Computed values

amorphous SiO2 with an areal OH density of 4.1 groups/nm², reaction O-H* + O-TiI3* → (O)2TiI2* + HI (later ligand exchange; following O-H* + TiI4 → O-TiI3* + HI; the grafted Ti is bonded to one O and one OH of the surface), 1.45 nm² cell by transition-state theory on rev-vdW-DF2//r2SCAN+rVV10 (remark: r2SCAN+rVV10 missed its lab check on barriers; one patch of a glass that a learned potential made) -> log k (base 10, s⁻¹), 100 °C 6.8, log k (base 10, s⁻¹), 200 °C 7.9, log k (base 10, s⁻¹), 300 °C 8.6, log k (base 10, s⁻¹), 400 °C 9.1